DFT results

[DD-RSH-CAM] rhombohedral Sb2Te3 [R-3m], Sn on Sb's site: nearest-neighbour Sn–Te distance, charge state -1 = 3.06 Å, displacement of Sn from the lattice site in charge state -1 = 0.03 Å
[DD-RSH-CAM] cadmium telluride, substitutional tin impurity at the tellurium site: nearest-neighbour Sn–Te distance, charge state +4 = 2.96 Å, displacement of Sn from the lattice site in charge state +4 = 2.34 Å, nearest-neighbour Sn–Cd distance, charge state +2 = 2.83 Å, displacement of Sn from the lattice site in charge state +2 = 1.80 Å, nearest-neighbour Sn–Cd distance, charge state 0 = 2.76 Å, displacement of Sn from the lattice site in charge state 0 = 0.07 Å